Calculated properties

[r2SCAN+U shifted to the HSE06 gap] K2MnNb6Cl18 (R-3): RI at 589 nm (polarization ⊥ c) = 1.95, RI at 589 nm (along c) = 2.08
[HSE] MnGeF₆ (P2₁/c): calculated band-gap energy = 5.17 eV
[r²SCAN] Zn₂Pd₈Co (C2/m): resistivity–mean free path product along the worst axis = 18.1 ×10⁻¹⁶ Ω m², spin polarisation of the current = 32 %
[r2SCAN+U] Ti₂MgO₄ (P1): second-order elastic constant C11 = 252 GPa, second-order elastic constant C12 = 97.2 GPa, second-order elastic constant C13 = 132 GPa, second-order elastic constant C22 = 272 GPa, second-order elastic constant C23 = 135 GPa, second-order elastic constant C33 = 259 GPa
[r²SCAN] AgZn2Al2 (R-3m): spectral width of the hyperbolic regime = 0.00 eV, absorptive part ε_2 of the interband dielectric function averaged from 800 to 2500 nm = 98
[r²SCAN] Ba2PtF6 (Cmce): rate of change of the band gap with pressure = 17.9 meV/GPa, calculated dE_g/d ln V = -1.09 eV, calculated rate of change of the minimum vertical gap with the natural logarithm of volume = -1.09 eV, B = 61.0 GPa
[r²SCAN] Ag₂IrY₃ (Cmmm): Y 4d PDOS at E_F (states/eV/Y atom) = 0.72, Ir 5d PDOS at E_F (states/eV/Ir atom) = 0.36, Ag 4d PDOS at E_F (states/eV/Ag atom) = 0.067
[r²SCAN] PtRh₄Y₅ (P4/mmm): DOS at the Fermi level (SOC included) = 0.49 per eV per atom, spin-orbit-corrected cohesive energy E_coh = 5.60 eV per atom